Computed values

Calculations on a C atom (bonded to 2 O and C) of intact adsorbed acetic acid on dried a-SiO₂ slab with a free OH coverage of 1.4 nm⁻² and strained Si exposed at the surface (adsorbate coverage of 0.69 per nm²) with HSE06 ΔSCF on r2SCAN+rVV10 geometries (remark: not checked against measurements; one small patch, and a learned potential made the glass; the surface is metastable, as it has a lower form; at best metastable, as a reacted form is lower; less sure, as electrons probably drifted into a level that the hole pulls down) yield a C 1s XPS chemical shift referenced to the C atom bonded to C and 2 O in the free AcOH molecule of 1.19 eV.